Simulation summary

1. dissociation of adsorbed SiHCl into adsorbed SiCl and an adsorbed H atom on Ni-terminated δ-Ni₂Si(100) (axes b < a < c): r2SCAN+rVV10//rev-vdW-DF2 (remark: not checked against measurements) ΔrE for separately adsorbed species 0.31 eV
2. the gas-phase ligand exchange BCl3 + Si2H6 → BHCl2 + SiH3SiH2Cl: ωB97X-D3(BJ) r(B–Cl) of the reacting bond in the first reactant 1.74 Å, Mayer bond order (MBO) of the reactive B–Cl bond in the first reactant 1.33, Hirshfeld atomic charge on boron in reactant 1 0.16 e, R_Si–H (reacting bond in reactant 2) 1.49 Å, second-reactant Mayer bond order for the Si–H bond that undergoes reaction 0.95, Si Hirshfeld charge (reaction site, second reactant) 0.2 e
3. surface reaction MoO₂Br₂_ads → MoO₂Br_ads + Br_ads on Mo(110) with 5.3 × 10¹⁴ cm⁻² of preadsorbed H, 1.12 nm² cell: harmonic transition-state theory on r2SCAN+rVV10//rev-vdW-DF2 (remark: the same calculation in rev-vdW-DF2 missed its lab check on clean surfaces' barriers; it may split as it lands; may be too fast, as any rise to the separated fragments isn't counted) log10 of the forward rate coefficient in s⁻¹ at 200 °C 7.5, log10 of the forward rate coefficient in s⁻¹ at 300 °C 8.4, log10 of the forward rate coefficient in s⁻¹ at 400 °C 9.0
4. Gd,F-codoped monoclinic Hf₀.₅Zr₀.₅O₂ (P21/c) with Gd on 3.12% of cation sites and F on 1.56% of anion sites, stress-free, one quasi-random Zr16Hf15GdO63F cell: r2SCAN+rVV10 average QTAIM atomic charge of Gd 2.21 e, average QTAIM atomic charge of Hf 2.72 e, average QTAIM atomic charge of Zr 2.68 e, average QTAIM atomic charge of O -1.35 e, average QTAIM atomic charge of F -0.81 e